α-aluminium oxide (R-3c, No. 167), migration of the Be interstitial, path: the lowest for long-range travel, charge +2; r²SCAN (remark: not checked against measurements); lowest principal value of the saddle's elastic dipole less the ground state's orientation average (positive if it expands the crystal): -5.8 eV; middle principal value of the saddle's elastic dipole less the ground state's orientation average (positive if it expands the crystal): 7.8 eV; highest principal value of the saddle's elastic dipole less the ground state's orientation average (positive if it expands the crystal): 19.4 eV
the gas-phase reaction ZrPh(OMe)3 → Zr(OMe)3 + Ph; ωB97M(2)//PBE0-D3(BJ) (remark: not checked against measurements); bond dissociation enthalpy at 298 K: 342.9 kJ/mol
MgAl2O4 spinel (Fd-3m), Co on Al's site; HSE06 (remark: this charge state isn't settled); distance from the Co atom to its nearest neighbour, O (charge +1): 1.87 Å; displacement of the Co atom from the lattice site (charge +1): 0.00 Å; distance from the Co atom to its nearest neighbour, O (charge 0): 1.92 Å; displacement of the Co atom from the lattice site (charge 0): 0.00 Å; distance from the Co atom to its nearest neighbour, O (charge -1): 2.06 Å; displacement of the Co atom from the lattice site (charge -1): 0.00 Å
antipolar orthorhombic Pbca ZrO2 with an aluminum cation fraction of 6.25% and a compensating oxygen-vacancy concentration of 1.56% of O sites, in-plane lattice fixed to the polar phase's (111) plane at +1% biaxial strain, most stable orientation of this phase, one Zr30Al2O63 special quasirandom structure; r2SCAN+rVV10; mean Bader charge of Al: 2.59 e; mean Bader charge of Zr: 2.69 e; mean Bader charge of O: -1.36 e
H loss from CH3CHCHC* to give CH2CHCHC* and H* on the Si-terminated (210) facet of TiSi (axis convention b < c < a); harmonic transition-state theory on rev-vdW-DF2 (remark: this method missed its lab check on barriers); log10 of the forward rate constant in s⁻¹ (200 °C): 3.8; log10 of the forward rate constant in s⁻¹ (300 °C): 5.3; log10 of the forward rate constant in s⁻¹ (400 °C): 6.3; log10 of the backward rate constant in s⁻¹ (300 °C, per site at unit coverages): 8.3
the reaction Si3H8* → SiH3SiH2SiH2* + H* on Si-terminated C49-TiSi2(021) (axes a < c < b); harmonic transition-state theory on r2SCAN+rVV10//rev-vdW-DF2 (remark: the same calculation in rev-vdW-DF2 missed its lab check on barriers; an adsorbate has partly split; the barrier may be too low, as DFT didn't follow the whole path); log10 of the forward rate constant in s⁻¹ (200 °C): 11.1; log10 of the forward rate constant in s⁻¹ (300 °C): 11.5; log10 of the forward rate constant in s⁻¹ (400 °C): 11.7
reaction C2H4* → 2 CH2* on N-terminated ε-TaN(10-11); rev-vdW-DF2 (remark: not checked against measurements); reaction energy (each species adsorbed separately): -0.25 eV
SiI* on tetragonal MoSi2(110) (Mo/Si termination); rev-vdW-DF2; net Bader charge on the adsorbate: -0.21 e; work function change on adsorption (one adsorbate per 1.25 nm²): 0.20 eV; highest harmonic wavenumber of the adsorbate: 312 cm-1
rutile stannic oxide (P42/mnm, No. 136), O monovacancy, charge +1, spin 1/2, about C2v symmetry, nucleus: Sn with 5 O at 2.01 to 2.06 Å, with the most spin, mean of 2 alike; r2SCAN on HSE06 geometries; net spin on the atom (in its Voronoi cell): 0.162 electrons
SiO2(101) surface (α-cristobalite) bearing 4.9 OH/nm² as single silanols, reaction O-SiMe3* + Hf(NEtMe)4 → O-Hf(NEtMe)3* + SiMe3(NEtMe) (inhibitor's displacement; following O-H* + SiMe3(NMe2) → O-SiMe3* + HNMe2; the grafted Si is bonded to one O of the surface), 1.63 nm² supercell; HSE06-D3(BJ)//r2SCAN+rVV10 (remark: not checked against measurements); adsorption energy before reaction (negative if bound): -1.19 eV; reaction energy (from the separated reactants to the separated products, at the best site found): -0.99 eV
the reaction PH* → H* + P* on Ni/Si-terminated NiSi(010) (axes b < a < c); rev-vdW-DF2 (remark: not checked against measurements); reaction energy (each species adsorbed separately): -0.47 eV
Ru2Al3 (I4/mmm, No. 139), off-center substitutional N at the Al site, 4e sublattice of Al; RPBE (remark: not checked against measurements); formation energy relative to that of N's most stable site (extreme Ru-rich limit, where a native defect costs no energy): 0.66 eV; formation energy relative to that of N's most stable site (extreme Al-rich limit, where a native defect costs no energy): 2.23 eV; formation energy relative to that of N's most stable site (chemical potentials midway between their two extremes): 1.36 eV
amorphous organosilicate dielectric (SiCOH) with a CH2 bridge fraction of 0.25 (model composition Si32C16O48H32), reaction Si-O + NH3 → Si-NH2 + H-O of one molecule with one Si-O bond, one bond chosen as representative, 1.62 Å long, coordination 4 O at the attacked Si and 2 Si at the leaving O, angle at that O 144°; PBE0-D3(BJ) on r2SCAN+rVV10 geometries (remark: not checked against measurements; the glass is a bond-switching model); energy of the molecule beside the bond before it reacts (relative to the free gas and the empty glass): -0.10 eV
V_O near the interface of m-HfO2 (001) over amorphous SiO2, 3.4 Å into the monoclinic HfO2 from interface 1, at a site bonded to 3 Hf, Fermi level at the VBM of monoclinic HfO2, against O2 molecules; r²SCAN (remark: one site in one model; a nearby site is lower; a lower state of another sort isn't counted; not checked against measurements); formation energy (charge +1): 3.40 eV
hydrogen-free a-SiOC containing 9 at.% carbon (Si42C10O64 cell), one Cl2 molecule, TS at one cell's bottleneck, 12 Si/2 C/10 O ring, center 2.88 Å from nearest undisplaced glass atom, min. contact Cl–O 2.93 Å; r2SCAN+rVV10 (remark: the glass is a bond-switching model; for the intact gas, which may also react with the glass; the top is approximate, as no saddle converged); harmonic wavenumber of the guest with the glass held still (highest mode): 560 cm-1; harmonic wavenumber of the guest with the glass held still (2nd highest mode): 160 cm-1; harmonic wavenumber of the guest with the glass held still (3rd highest mode): 100 cm-1; harmonic wavenumber of the guest with the glass held still (4th highest mode): 80 cm-1; harmonic wavenumber of the guest with the glass held still (5th highest mode): 50 cm-1
dissociative ionization of gaseous Ni(CO)3(PF3) to Ni(CO)2(PF3)⁺ + CO + 2e⁻ by electron impact; PBE0-D3(BJ)//ωB97X-D3(BJ) (remark: not checked against measurements; the double hybrid and the other functionals disagree); thermochemical threshold energy at 0 K: 9.09 eV